{"formula": "Al4WTi", "sg": "No. 38", "xc": "GGA-PBE", "density [g/cm³]": 6.000, "mean distance to the nearest neighbour [Å]": 2.691, "lattice constant a [Å]": 3.728, "lattice constant b [Å]": 3.875, "lattice constant c [Å]": 13.01, "mean distance from the W site to its 12 nearest neighbours [Å]": 2.807}
{"formula": "Nb3NaK2O9", "sg": "No. 156", "xc": "PBEsol0", "computed band gap [eV]": 4.5}